DFT results

isolated Au(ads) on biaxially strained Cu(111) (ε = −3%, compressive); r2SCAN+rVV10; shortest distance to an Cu atom at the most stable adsorption site: 2.50 Å; adatom height at the lowest-energy site, relative to the outermost atom of the clean surface: 2.02 Å; Bader charge q in the most favorable site: -0.28 e; magnitude of the adatom's Hirshfeld magnetic moment (spin only) at the lowest-energy site: 0.00 μB; hcp-site energy referenced to the fcc site: 0.011 eV